Q: What does ωB97X-D3(BJ) give for the transition state of the gas-phase protolysis Sn(N(CH3)2)4 + CH3OH → Sn(N(CH3)2)3(CH3O) + HN(CH3)2 (singlet-state reaction)?
A: The breaking Sn–N bond length is 2.15 angstrom, the breaking-bond Sn-N MBO is 0.61, the breaking H–O bond length is 1.22 angstrom, the breaking-bond H-O MBO is 0.49, the r(Sn–O) for the bond being formed is 2.33 angstrom and the Mayer bond order (MBO) of the Sn–O bond being formed is 0.45.